Simulation summary

r2SCAN run on Sc2TiZn3 [P4/mmm], (110) surface plane, 4.6 Å film finished: specific surface energy = 1.59 J m⁻²
MEAM (force field) run on Ti3Pd7 [C2/m], (100) surface plane, 6.9 Å film finished: specific surface energy = 2.56 J m⁻²
r2SCAN run on In2GaAl2As5 [Imm2], (010) surface plane, 6.2 Å film finished: specific surface energy = 0.75 J m⁻²
HSE06 run on Hf3Ni2Si4 [C2/m], (010) surface plane, 7.8 Å film (remark: doubtful: it includes the strain energy of another functional's geometry) finished: specific surface energy = 2.04 J m⁻²
SOGGA run on La2NiGa6 [Fm-3m], (110) surface plane, 9.4 Å film (remark: doubtful: it includes the strain energy of another functional's geometry) finished: specific surface energy = 1.28 J m⁻²
PBEsol run on RhGa3 [P42/mnm], (100) surface plane, 12.9 Å film finished: specific surface energy = 1.54 J m⁻²
SCAN+rVV10 run on CaRhGeSi2 [I4mm], (100) surface plane, 4.2 Å film (remark: doubtful: it includes the strain energy of another functional's geometry) finished: specific surface energy = 1.31 J m⁻²
HISS run on Ag2In3 [C2/m], (100) surface plane, 4.5 Å film (remark: doubtful: it includes the strain energy of another functional's geometry) finished: specific surface energy = 0.56 J m⁻²
r²SCAN+rVV10 run on Ca2NiCuSn4 [Amm2], (010) surface, 10.9 Å film (remark: doubtful: it includes the strain energy of another functional's geometry) finished: specific surface energy = 0.90 J m⁻²
TM run on HfZrSn [P-62m], (10-10) surface plane, 13.3 Å film (remark: doubtful: it includes the strain energy of another functional's geometry) finished: specific surface energy = 2.15 J m⁻²
MACE-MPA-0 (machine-learned potential) run on A15 Cr, (001) surface plane, 6.2 Å film finished: specific surface energy = 3.10 J m⁻² [measured: Cr (bcc, Im-3m): mean surface energy = 2.32 J/m² (value for 0 K)]
HSE12s run on Sc2SiSe [R-3m], (10-10) surface, 10.9 Å film (remark: doubtful: it includes the strain energy of another functional's geometry) finished: specific surface energy = 1.73 J m⁻²